Simulation summary

[HSE06 ΔSCF] HfO2/SiO2 on strained Si0.75Ge0.25(001) lattice-matched in plane to Si, Si atom (bonded to 1 H at 1.48 Å and 3 Si at 2.32 to 2.35 Å; bonded to the added H; 4.7 Å into the Si0.75Ge0.25 from the Si0.75Ge0.25/SiO2 interface at the channel's upper face) at N on Si's site with added H (charge 0; 3.2 Å into the Si0.75Ge0.25 from the Si0.75Ge0.25/SiO2 interface at the channel's upper face) in a stack (remark: atoms' shifts narrowly missed their lab check; one small model of the interface; the alloy is an ordered stand-in; the frozen core made Si's shifts 12% too large in test molecules): EB(Si 2p, with defect) − EB(Si 2p, same atom without defect) = -0.34 eV
[r2SCAN ΔSCF] CuAu-I ordered InGaAs2, silicon-on-indium substitution next to a beryllium-on-gallium substitution (Si_In–Be_Ga), In and Ga in alternate (001) planes (the real alloy is mostly random), charge 0, atom: Si with 4 As at 2.40 to 2.42 Å, part of the defect (remark: such values missed their lab check; one k-point can split like atoms by about 0.3 eV; the frozen core may make Si's shifts 10 to 20% too large): Si 2p core-level shift with respect to Si_Ga in the +1 charge state = -0.34 eV, initial-state contribution to the Si 2p core-level shift relative to substitutional Si on the Ga site in charge state +1 = -0.33 eV, core-hole screening contribution to the Si 2p binding-energy shift with respect to substitutional Si_Ga with charge +1 = -0.01 eV
[r2SCAN ΔSCF on HSE06 geometries] model 2 of the amorphous SiO2/amorphous InGaZnO4 heterostructure, Si atom (bonded to 3 O at 1.63 to 1.64 Å and 1 N at 1.70 Å; bonded to the added N; 5.7 Å into the amorphous SiO2 from the other interface) at an O vacancy with added NH (charge 0; 6.3 Å into the amorphous SiO2 from the interface) in a stack (remark: atoms' shifts narrowly missed their lab check; one small model of the interface; the frozen core made Si's shifts 12% too large in test molecules): EB(Si 2p, with defect) − EB(Si 2p, same atom without defect) = -0.40 eV
[r2SCAN ΔSCF on HSE06 geometries] pseudomorphic Si0.5Ge0.5 on Si(001), Si atom (bonded to 2 Si at 2.36 Å and 1 Ge at 2.47 Å; 2.1 Å from the defect's centre; 0.7 Å into the Si from the interface) at a Ge vacancy (charge -1; spin moment 1 μB; 0.7 Å into the Si0.5Ge0.5 from the interface) in a stack (remark: atoms' shifts narrowly missed their lab check; one small model of the interface; the mean of any spin-split line; includes a wider rearrangement of the stack; atoms move off their sites; the frozen core made Si's shifts 12% too large in test molecules; includes this model's interface dipole): shift in the silicon 2p core-electron binding energy from its mean inside the pristine Si0.5Ge0.5 = -0.87 eV
[r2SCAN ΔSCF on HSE06 geometries] Si4O5N2/Si(001) interface, Si atom (bonded to 1 O at 1.63 Å, 2 N at 1.71 to 1.72 Å and 1 Si at 2.42 Å; 1.4 Å from the defect's centre; 1.0 Å into the amorphous Si4O5N2 from the interface) at an N vacancy (charge 0; spin moment 1 μB; 0.4 Å into the amorphous Si4O5N2 from the interface) in a stack (remark: atoms' shifts narrowly missed their lab check; one small model of the interface; the mean of any spin-split line; the frozen core made Si's shifts 12% too large in test molecules): EB(Si 2p, with defect) − EB(Si 2p, same atom without defect) = -0.30 eV
[HSE06 ΔSCF on r2SCAN geometries] sapphire (aluminum oxide), silicon-on-aluminum substitution next to a lanthanum-on-aluminum substitution (Si_Al–La_Al), charge -1, atom: Si with 3 O at 1.69 to 1.72 Å, part of the defect (remark: such values missed their lab check; the frozen core may make Si's shifts 10 to 20% too large): Si 2p core-level shift with respect to Si_Al in the +1 charge state = -3.55 eV
[PBEsol ΔSCF on HSE06 geometries] SiO2 on the polar planes of SiC (4H polytype, model 3), Si atom (bonded to 1 H at 1.81 Å and 3 C at 1.84 to 1.86 Å; bonded to the added H; 5.9 Å into the 4H-SiC from the interface at the Si face (0001) of 4H-SiC) at interstitial H (charge +1; 4.5 Å into the 4H-SiC from the interface at the Si face (0001) of 4H-SiC) in a stack (remark: atoms' shifts narrowly missed their lab check; one small model of the interface; the frozen core made Si's shifts 12% too large in test molecules): EB(Si 2p, with defect) − EB(Si 2p, same atom without defect) = 0.99 eV, Si 2p core-level shift in the initial-state approximation, with respect to the same atom in the absence of the defect = 1.06 eV, screening part of the defect-induced Si 2p core-level shift (same atom, with vs. without the defect) = -0.07 eV
[PBEsol ΔSCF on r2SCAN geometries] zinc-blende GaAs (F-43m), Ga on As's site next to Si on As's site, charge -1, atom: Si with 4 Ga at 2.38 to 2.45 Å, part of the defect (remark: such values missed their lab check; one k-point can split like atoms by about 0.3 eV; the frozen core may make Si's shifts 10 to 20% too large; less sure, as charge may have moved towards the hole): Si 2p core-level shift with respect to Si_Ga in the +1 charge state = -2.40 eV
[PBEsol ΔSCF on HSE06 geometries] SiO2 on Si3N4, Si atom (bonded to 1 O at 1.62 Å and 3 N at 1.73 to 1.79 Å; bonded to the added O; 3.1 Å into the amorphous Si3N4 from the interface) at interstitial O (charge 0; 2.9 Å into the amorphous Si3N4 from the interface) in a stack (remark: atoms' shifts narrowly missed their lab check; one small model of the interface; atoms move off their sites; the frozen core made Si's shifts 12% too large in test molecules): EB(Si 2p, with defect) − EB(Si 2p, same atom without defect) = 0.31 eV, Si 2p core-level shift in the initial-state approximation, with respect to the same atom in the absence of the defect = 0.19 eV, screening part of the defect-induced Si 2p core-level shift (same atom, with vs. without the defect) = 0.12 eV
[r2SCAN ΔSCF on HSE06 geometries] Hf0.5Zr0.5O2/SiO2 (IL)/Si(001), Si atom (bonded to 1 O at 1.65 Å and 3 Si at 2.37 to 2.49 Å; 1.3 Å from the defect's centre; 0.4 Å into the Si from the Si/SiO2 interface at the channel's upper face) at an O vacancy (charge 0; 0.1 Å into the amorphous SiO2 from the Si/SiO2 interface at the channel's upper face) in a stack (remark: atoms' shifts narrowly missed their lab check; one small model of the interface; the frozen core made Si's shifts 12% too large in test molecules): EB(Si 2p, with defect) − EB(Si 2p, same atom without defect) = -0.64 eV
[PBEsol ΔSCF on HSE06 geometries] 1.5% biaxially compressed SiO2/Si(001), Si atom (bonded to 1 H at 1.52 Å and 4 O at 1.70 to 1.72 Å; bonded to the added H; 5.4 Å into the amorphous SiO2 from the interface) at interstitial H (charge -1; 5.1 Å into the amorphous SiO2 from the interface) in a stack (remark: atoms' shifts narrowly missed their lab check; one small model of the interface; the frozen core made Si's shifts 12% too large in test molecules): EB(Si 2p, with defect) − EB(Si 2p, same atom without defect) = -2.10 eV, Si 2p core-level shift in the initial-state approximation, with respect to the same atom in the absence of the defect = -1.80 eV, screening part of the defect-induced Si 2p core-level shift (same atom, with vs. without the defect) = -0.30 eV
[r2SCAN ΔSCF] 4H-silicon carbide (P6_3mc), palladium-on-silicon substitution (Pd_Si), 4H polytype, charge +2, on the Si site with 4 C at 1.89 to 1.90 Å, atom: Si with 4 C at 1.87 to 1.90 Å, 3.1 Å from the defect (remark: such values missed their lab check; the frozen core may make Si's shifts 10 to 20% too large): Si 2p BE shift referenced to the same crystallographic site in the pristine host = 0.74 eV, Si 2p core-level binding energy shift relative to the average over Si sites in the perfect crystal = 0.76 eV, Si 2p initial-state CLS vs. the equivalent site in defect-free bulk = 0.80 eV, final-state term of the Si 2p CLS (referenced to the equivalent site in the defect-free bulk) = -0.06 eV
[PBEsol ΔSCF on HSE06 geometries] SiO2 on the (001) surface of Si0.75Ge0.25 constrained in plane to the silicon lattice, Si atom (bonded to 3 Si at 2.35 to 2.43 Å; 2.0 Å from the defect's centre; 6.6 Å into the Si0.75Ge0.25 from the interface) at a Ge vacancy (charge -1; spin moment 1 μB; 7.7 Å into the Si0.75Ge0.25 from the interface) in a stack (remark: atoms' shifts narrowly missed their lab check; one small model of the interface; the alloy is an ordered stand-in; the mean of any spin-split line; the frozen core made Si's shifts 12% too large in test molecules): shift in the silicon 2p core-electron binding energy from its mean inside the pristine Si0.75Ge0.25 = -0.56 eV
[HSE06 ΔSCF] a-HfO2/a-SiO2 stack, Si atom (bonded to 4 O at 1.61 to 1.66 Å; 3.8 Å from the defect's centre; 0.8 Å into the amorphous SiO2 from the interface) at interstitial O (charge 0; 1.8 Å into the amorphous HfO2 from the interface) in a stack (remark: atoms' shifts narrowly missed their lab check; one small model of the interface; includes a wider rearrangement of the stack; atoms move off their sites; the frozen core made Si's shifts 12% too large in test molecules): EB(Si 2p, with defect) − EB(Si 2p, same atom without defect) = 0.17 eV
[HSE06 ΔSCF on r2SCAN geometries] m-hafnia, tungsten-on-hafnium substitution next to a silicon-on-hafnium substitution (W_Hf–Si_Hf), charge +2, atom: Si with 4 O at 1.64 to 1.72 Å, part of the defect (remark: such values missed their lab check; the frozen core may make Si's shifts 10 to 20% too large): Si 2p core-level shift with respect to Si_Hf in the 0 charge state = 0.25 eV
[PBEsol ΔSCF on HSE06 geometries] Si3N4/Si(001) interface, Si atom (bonded to 1 H at 1.50 Å and 3 N at 1.67 to 1.74 Å; bonded to the added H; 1.8 Å into the amorphous Si3N4 from the interface) at an N vacancy with added H (charge 0; 0.3 Å into the amorphous Si3N4 from the interface) in a stack (remark: atoms' shifts narrowly missed their lab check; one small model of the interface; atoms move off their sites; the frozen core made Si's shifts 12% too large in test molecules; includes this model's interface dipole): Si 2p binding energy minus its mean over interior atoms of the silicon without the defect = 1.85 eV, Si 2p initial-state shift with respect to the average binding energy in the interior of the silicon without the defect = 0.74 eV, ΔBE(Si 2p), final-state term, w.r.t. mean line inside defect-free Si = 1.11 eV
[PBEsol ΔSCF on HSE06 geometries] Si3N4/Al0.25Ga0.75N (polar faces), Si atom (bonded to 4 N at 1.68 to 1.85 Å; 2.4 Å from the defect's centre; 1.6 Å into the amorphous Si3N4 from the interface at the N face (000-1) of Al0.25Ga0.75N) at an N vacancy (charge +3; 0.8 Å into the Al0.25Ga0.75N from the interface at the N face (000-1) of Al0.25Ga0.75N) in a stack (remark: atoms' shifts narrowly missed their lab check; one small model of the interface; a final state kept from drawing electrons into an empty level; the frozen core made Si's shifts 12% too large in test molecules): EB(Si 2p, with defect) − EB(Si 2p, same atom without defect) = 1.43 eV, Si 2p core-level shift in the initial-state approximation, with respect to the same atom in the absence of the defect = 1.49 eV, screening part of the defect-induced Si 2p core-level shift (same atom, with vs. without the defect) = -0.06 eV
[r2SCAN ΔSCF] cubic yttria (Ia-3), silicon-on-yttrium substitution next to an aluminum-on-yttrium substitution (Si_Y–Al_Y), charge +1, on the Y site with 6 O at 2.28 Å and the Y site with 6 O at 2.25 to 2.33 Å, atom: Si with 4 O at 1.66 to 1.69 Å, part of the defect (remark: such values missed their lab check; the frozen core may make Si's shifts 10 to 20% too large): Si 2p core-level shift with respect to Si_Y in the +1 charge state = -0.18 eV, initial-state contribution to the Si 2p core-level shift relative to substitutional Si on the Y site in charge state +1 = -0.20 eV, core-hole screening contribution to the Si 2p binding-energy shift with respect to substitutional Si_Y with charge +1 = 0.02 eV
[HSE06 ΔSCF on r2SCAN geometries] zinc-blende gallium phosphide, gallium vacancy next to a silicon-on-gallium substitution (V_Ga–Si_Ga), charge -2, atom: Si with 4 P at 2.22 to 2.30 Å, part of the defect (remark: such values missed their lab check; one k-point can split like atoms by about 0.3 eV; the frozen core may make Si's shifts 10 to 20% too large): Si 2p core-level shift with respect to Si_Ga in the +1 charge state = -1.07 eV
[HSE06 ΔSCF] Hf0.5Zr0.5O2 (orthorhombic, (100) orientation) on SiO2 (amorphous), Si atom (bonded to 4 O at 1.58 to 1.70 Å; 4.7 Å from the defect's centre; 1.0 Å into the amorphous SiO2 from the interface) at an O vacancy with added 2 H (charge +4; 0.4 Å into the amorphous SiO2 from the interface) in a stack (remark: atoms' shifts narrowly missed their lab check; one small model of the interface; the alloy is an ordered stand-in; the passivant doesn't stay bonded at the defect; the frozen core made Si's shifts 12% too large in test molecules): Si 2p CLS vs. mean BE inside defect-free a-SiO2 = 1.06 eV
[PBEsol ΔSCF on r2SCAN geometries] BN (F-43m), Si on B's site next to Si on B's site, charge 0, atom: Si with 4 N at 1.71 to 1.81 Å and 1 Si at 2.18 Å, part of the defect (remark: such values missed their lab check; the frozen core may make Si's shifts 10 to 20% too large): Si 2p core-level shift with respect to Si_B in the +1 charge state = -2.23 eV
[HSE06 ΔSCF] pseudomorphic Si0.75Ge0.25 on Si(001), Si atom (bonded to 3 Si at 2.35 to 2.50 Å; 2.0 Å from the defect's centre; 7.6 Å into the Si0.75Ge0.25 from the other interface) at a Si vacancy (charge -1; spin moment 1 μB; 7.6 Å into the Si0.75Ge0.25 from the interface) in a stack (remark: atoms' shifts narrowly missed their lab check; one small model of the interface; the mean of any spin-split line; includes a move of the unpaired electrons, which photoemission may not show; the frozen core made Si's shifts 12% too large in test molecules): shift in the silicon 2p core-electron binding energy from its mean inside the pristine Si0.75Ge0.25 = -0.30 eV
[HSE06 ΔSCF] SiO2 on Si0.5Ge0.5(001) strained to Si, Si atom (bonded to 2 O at 1.65 to 1.66 Å and 2 Si at 2.30 to 2.32 Å; 2.5 Å from the defect's centre; 0.8 Å into the Si0.5Ge0.5 from the interface) at interstitial H (charge -1; 3.3 Å into the Si0.5Ge0.5 from the interface) in a stack (remark: atoms' shifts narrowly missed their lab check; one small model of the interface; the alloy is an ordered stand-in; the frozen core made Si's shifts 12% too large in test molecules): shift in the silicon 2p core-electron binding energy from its mean inside the pristine Si0.5Ge0.5 = 0.93 eV
[PBEsol ΔSCF on HSE06 geometries] ZrO2/SiO2 (IL)/Si(001), Si atom (bonded to 2 O at 1.63 to 1.64 Å and 2 Si at 2.32 to 2.37 Å; 4.4 Å from the defect's centre; 0.5 Å into the Si from the Si/SiO2 interface at the channel's upper face) at interstitial H (charge +1; 1.0 Å into the amorphous SiO2 from the Si/SiO2 interface at the channel's upper face) in a stack (remark: atoms' shifts narrowly missed their lab check; one small model of the interface; the frozen core made Si's shifts 12% too large in test molecules): Si 2p binding energy minus its mean over interior atoms of the silicon without the defect = 1.71 eV, Si 2p initial-state shift with respect to the average binding energy in the interior of the silicon without the defect = 1.06 eV, ΔBE(Si 2p), final-state term, w.r.t. mean line inside defect-free Si = 0.65 eV
[HSE06 ΔSCF] SiO2/GaN (polar faces), added Si atom (bonded to 3 N at 1.68 to 1.70 Å; 1.3 Å into the GaN from the interface at the Ga face (0001) of GaN) at a Ga dangling bond (backed by three N) with Si in place of the Ga (charge +2; 1.3 Å into the GaN from the interface at the Ga face (0001) of GaN) in a stack (remark: atoms' shifts narrowly missed their lab check; one small model of the interface; the frozen core made Si's shifts 12% too large in test molecules; includes this model's interface dipole): Si 2p CLS vs. mean BE inside defect-free a-SiO2 = 0.89 eV
[PBEsol ΔSCF on HSE06 geometries] HfO2/SiO2 on Si0.5Ge0.5(001) strained to Si, Si atom (bonded to 1 F at 1.60 Å, 1 O at 1.65 Å, 1 Si at 2.32 Å and 1 Ge at 2.33 Å; bonded to the added F; 0.8 Å into the Si0.5Ge0.5 from the Si0.5Ge0.5/SiO2 interface at the channel's upper face) at a Si dangling bond (backed by one Ge, one O and one Si) with added F (charge 0; 0.2 Å into the Si0.5Ge0.5 from the Si0.5Ge0.5/SiO2 interface at the channel's upper face) in a stack (remark: atoms' shifts narrowly missed their lab check; one small model of the interface; the alloy is an ordered stand-in; the frozen core made Si's shifts 12% too large in test molecules): EB(Si 2p, with defect) − EB(Si 2p, same atom without defect) = 0.85 eV, Si 2p core-level shift in the initial-state approximation, with respect to the same atom in the absence of the defect = 0.71 eV, screening part of the defect-induced Si 2p core-level shift (same atom, with vs. without the defect) = 0.14 eV
[PBEsol ΔSCF on HSE06 geometries] Al2O3/Si(001) interface, Si atom (bonded to 1 F at 1.60 Å, 1 O at 1.65 Å and 2 Si at 2.31 to 2.33 Å; bonded to the added F; 0.8 Å into the Si from the interface) at a Si dangling bond (backed by two Si and one O) with added F (charge 0; 0.2 Å into the Si from the interface) in a stack (remark: atoms' shifts narrowly missed their lab check; one small model of the interface; the frozen core made Si's shifts 12% too large in test molecules): Si 2p binding energy minus its mean over interior atoms of the silicon without the defect = 1.65 eV, Si 2p initial-state shift with respect to the average binding energy in the interior of the silicon without the defect = 0.97 eV, ΔBE(Si 2p), final-state term, w.r.t. mean line inside defect-free Si = 0.68 eV
[r2SCAN ΔSCF on HSE06 geometries] HfO2/Si(001) interface, Si atom (bonded to 1 O at 1.72 Å and 2 Si at 2.40 to 2.42 Å; 2.1 Å from the defect's centre; 0.3 Å into the Si from the interface) at an O vacancy with added 2 H (charge +2; 1.4 Å into the amorphous HfO2 from the interface) in a stack (remark: atoms' shifts narrowly missed their lab check; one small model of the interface; the passivant doesn't stay bonded at the defect; the frozen core made Si's shifts 12% too large in test molecules): Si 2p binding energy minus its mean over interior atoms of the silicon without the defect = 1.31 eV
[PBEsol ΔSCF on r2SCAN geometries] Ru(0001)/a-SiO2/Ru(0001) stack with 1.1 extra O atoms per nm², Si atom (bonded to 3 O at 1.63 to 1.66 Å and 1 Si at 2.51 Å; 1.4 Å from the defect's centre; 4.8 Å into the amorphous SiO2 from the electrode's outer plane) at an O vacancy (3.8 Å into the amorphous SiO2 from the electrode's outer plane) in a stack (remark: atoms' shifts narrowly missed their lab check; one small model of the interface; the shift's zero is unsure by a few tenths of an eV; the frozen core made Si's shifts 12% too large in test molecules): Si 2p core-level shift relative to the mean binding energy 3 to 5.5 Å from the metal in defect-free amorphous SiO2 = -0.97 eV, Si 2p core-level shift in the initial-state approximation, referenced to the average over sites 3–5.5 Å from the metal in defect-free a-SiO2 = -0.22 eV, Si 2p final-state shift relative to the mean line of defect-free amorphous SiO2 between 3 and 5.5 Å from the metal = -0.75 eV
[PBEsol ΔSCF on r2SCAN geometries] zinc-blende SiGe (F-43m), Cu on Si's site, an ordered alloy, charge -3, atom: Si with 4 Ge at 2.39 to 2.41 Å, 3.9 Å from the defect (remark: such values missed their lab check; one k-point can split like atoms by about 0.3 eV; the frozen core may make Si's shifts 10 to 20% too large): ΔEB(Si 2p) relative to the perfect crystal = -0.83 eV
[HSE06 ΔSCF] amorphous Al2O3 on amorphous SiO2, Si atom (bonded to 3 O at 1.58 to 1.62 Å and 1 F at 1.70 Å; bonded to the added F; 0.2 Å into the amorphous Al2O3 from the interface) at an O vacancy with added 2 F (charge 0; 0.2 Å into the amorphous Al2O3 from the interface) in a stack (remark: atoms' shifts narrowly missed their lab check; one small model of the interface; the frozen core made Si's shifts 12% too large in test molecules): EB(Si 2p, with defect) − EB(Si 2p, same atom without defect) = 1.36 eV
[r2SCAN ΔSCF] cubic indium(III) oxide, titanium-on-indium substitution next to a silicon-on-indium substitution (Ti_In–Si_In), charge +2, on the In site with 6 O at 2.13 to 2.23 Å, atom: Si with 4 O at 1.68 to 1.69 Å, part of the defect (remark: such values missed their lab check; the frozen core may make Si's shifts 10 to 20% too large): Si 2p core-level shift with respect to Si_In in the +1 charge state = -0.17 eV, initial-state contribution to the Si 2p core-level shift relative to substitutional Si on the In site in charge state +1 = -0.48 eV, core-hole screening contribution to the Si 2p binding-energy shift with respect to substitutional Si_In with charge +1 = 0.31 eV